Simulation summary

r2SCAN-D4/SMD//B3LYP-D4 with no outer waters and a literature proton hydration energy predicts that the acid ionization [GaF3(H2O)3](aq) ⇌ H⁺(aq) + [GaF3(OH)(H2O)2]⁻(aq) (remark: the same calculation in ωB97M-V/SMD missed its lab check; the method's mean absolute error on like measurements is 4.0 log units) has an acid ionization constant (pK_a) at 25 °C of 7.8. r2SCAN+rVV10 predicts that a substrate-free Hf0.5Zr0.5O2 film with a thickness of 4 cation layers, cut parallel to the (101) plane of the polar Pca21 crystal (polar axis c, Hf and Zr in alternate planes, with 1 × (F⁻ added on the positive face and O replaced by F on the negative face) per 37 Å² cell) (remark: not checked against measurements) has a cation sublattice layer spacing L1–L2 (L1 at the positive face of the polarization P) of 1.609 Å, a cation sublattice layer spacing L2–L3 (L1 at the positive face of the polarization P) of 1.972 Å and a cation sublattice layer spacing L3–L4 (L1 at the positive face of the polarization P) of 1.573 Å. r2SCAN+rVV10 predicts that the reaction Si-O + H2O → Si-OH + H-O of one molecule with one Si-O bond in densified a-SiO2 (at one 1.65 Å bond picked for a low transition state, with the attacked Si bonded to 4 O, and the leaving O to 2 Si at an angle of 123° to the bond, with the molecule beside it, before it reacts) (remark: the glass is a bond-switching model) has a Bader atomic charge Q of the attacked silicon centre of 3.28 e, a Bader charge q(O) of the leaving atom of -1.62 e, a Bader charge of the molecule-derived O of -1.41 e and a Bader charge of the transferred hydrogen of 0.70 e. harmonic transition-state theory on rev-vdW-DF2 predicts that bond cleavage in CH3NH2* yielding CH3* and NH2* on a hexagonal MoSi2(10-11) surface terminated by Si atoms (remark: this method missed its lab check on barriers) has a log10 k_fwd (s⁻¹) at 200 °C of -8.3, a log10 k_fwd (s⁻¹) at 300 °C of -4.6, a log10 k_fwd (s⁻¹) at 400 °C of -2.0, a log10(k_rev/s⁻¹) at 300 °C, per site at unit coverages of -14.4 and a log10 of the reactive sticking probability at 300 °C of -11.1. harmonic transition-state theory on rev-vdW-DF2 gives CH3N(ads) → CH2N(ads) + H(ads) on Si-terminated NiSi2(111) (remark: this method missed its lab check on barriers) a log10 k_fwd (s⁻¹) at 200 °C of 8.6, a log10 k_fwd (s⁻¹) at 300 °C of 9.3, a log10 k_fwd (s⁻¹) at 400 °C of 9.9 and a log10(k_rev/s⁻¹) at 300 °C, per site at unit coverages of 7.4. RPBE on r2SCAN geometries gives vanadium on a ruthenium site at an I1-type (0001) stacking fault in hexagonal ruthenium metal (space group P6_3/mmc, No. 194) (remark: not checked against measurements; the reference site may not be converged) a segregation energy at the site closest to the fault plane (negative = bound) of -0.022 eV and a minimum segregation energy among sites near the fault, negative if attractive of -0.026 eV. DFT (r2SCAN) predicts that As-site S at the As core of the 90° Lomer dislocation in cubic gallium(III) arsenide (space group F-43m, No. 216) (Burgers vector 1/2⟨110⟩, line along ⟨110⟩, glide plane (001), core structure: 5/7 ring, one defect per 16.0 Å of line) (remark: the crystal between the cell's cores is strongly sheared) has a shortest bond length of S at the dislocation core in the +1 charge state of 2.34 Å, a Löwdin Q(S), core site, charge state +1 of -0.05 e, a distance of the lowest-energy site from the dislocation core centre, charge state +1 of 4.3 Å and an excess Voronoi volume of its most stable site in the clean dislocation core, for charge state +1 of -10.4 %. r2SCAN+rVV10//rev-vdW-DF2 gives the reaction ScCp3(g) + 3 Al(C2H5)3(g) → Al3Sc(s) + 3 CpH(g) + 9 C2H4(g) + 3 H2(g) (remark: this method missed its lab check, putting depositions too far uphill) an electronic contribution to the reaction energy of 10.57 eV, a ΔG_rxn (200 °C, each gas at 1 bar) of 2.44 eV, a ΔG_rxn (300 °C, each gas at 1 bar) of 0.98 eV and a ΔG_rxn (400 °C, each gas at 1 bar) of -0.46 eV. r2SCAN+rVV10 gives wurtzite GaN with In on 16.7% of the cation sites ((0001) film at +2% biaxial strain, one quasi-random Ga40In8N48 cell) an effective coordination number around Ga of 4.0, a mean bond length at Ga sites of 1.972 Å, an effective coordination number around In of 4.0, a mean bond length at In sites of 2.141 Å, an effective coordination number around N of 3.9 and a mean bond length at N sites of 1.990 Å. scalar-relativistic ωB97M-V predicts that an isolated Ta⁰–Re⁰ atom pair (lowest electronic state found, relative to the separate atoms) (remark: not checked against measurements; lacks spin-orbit coupling, which matters here) has an interaction energy at a separation of 1.1 Å of 156.6 eV, an interaction energy at a separation of 1.2 Å of 92.63 eV, an interaction energy at a separation of 1.3 Å of 53.69 eV, an interaction energy at a separation of 1.4 Å of 29.88 eV, an interaction energy at a separation of 1.5 Å of 15.49 eV and an interaction energy at a separation of 1.6 Å of 7.009 eV. r2SCAN-D4/SMD//B3LYP-D4 with no outer waters gives the aqueous conversion of [Cu(C2H3N3)(H2O)2]⁺ (distorted T-shaped, singlet, ligand bound by 1 ring N, protonated at ring N) to [Cu(C2H3N3)(H2O)]⁺ (linear, singlet, ligand bound by 1 ring N, protonated at ring N) (balanced by liquid water; ligand, in any protonation state: 1,2,4-triazole) (remark: not checked against measurements) a ΔG⦵ at 25 °C of 2.4 kJ/mol. transition-state theory on r2SCAN+rVV10 predicts that the reaction Mo(MeCp)(CO)2(NO) → Mo(MeCp)(CO)(NO)* + CO* (Mo(MeCp)(CO)2(NO) = dicarbonyl(methylcyclopentadienyl)(nitrosyl)molybdenum) at a full inhibitor layer of acetic acid (bound by AcOH → C2H3O2* + ½ H2; 7.4 per nm²) on bare W(110) (1.48 nm² cell, gas at 10 Pa) (remark: not checked against measurements; a product has no bond to the surface, and might desorb; the inhibitors move aside, over an unknown barrier; the product can fall back, so it assumes a further step that takes 1 s; with estimated vibrations) has a log10 of the site-normalized net reaction rate in s⁻¹ at 150 °C, with competing channels neglected of -34.5, a log10 of the site-normalized net reaction rate in s⁻¹ at 250 °C, with competing channels neglected of -31.4 and a log10 of the site-normalized net reaction rate in s⁻¹ at 350 °C, with competing channels neglected of -29.2. r2SCAN+rVV10 gives a free-standing (01-11) film of 6 cation layers cut from hexagonal (P-3m1) La2O3 (indexed on a 3.9 × 3.9 × 6.1 Å cell, 2×1 cell, with 3 HCl taken up on each face per 55 Å² cell) (remark: not checked against measurements; sensitive to the arrangement of H) an effective coordination number in cation layer 1, counted from the surface with the higher vacuum level of 6.3, an effective coordination number in cation layer 2, counted from the surface with the higher vacuum level of 6.0, an effective coordination number in cation layer 3, counted from the surface with the higher vacuum level of 5.9, an effective coordination number in cation layer 4, counted from the surface with the higher vacuum level of 5.9, an effective coordination number in cation layer 5, counted from the surface with the higher vacuum level of 6.0 and an effective coordination number in cation layer 6, counted from the surface with the higher vacuum level of 6.3. DFT (r2SCAN) gives a Ru atom occupying a Hf lattice site (RuHf) in monoclinic hafnia (net spin 3 μB at charge +1 and 2 μB at charge 0) (remark: this method missed its lab check) a donor level (+1/0) above E_v of 1.36 eV and a donor level (+1/0) below E_c of 3.22 eV. CCSD(T)//ωB97X-D3(BJ) predicts that the gas-phase dissociative ionization e⁻ + PO2 → PO + O⁺ + 2 e⁻ (remark: not checked against measurements) has a 0 K thermochemical limit for the reaction of 18.60 eV. r2SCAN on r2SCAN+rVV10 geometries gives reacted NF3 (split into FN (on Si) and 2 × F (on Si)) on Si(100)-(2×1), with one H on each dimer atom (coverage 0.85 per nm²) (remark: other products may be lower) a vacuum level (VL) shift due to the adsorbate, referenced to the adsorbate-free surface of 0.47 eV.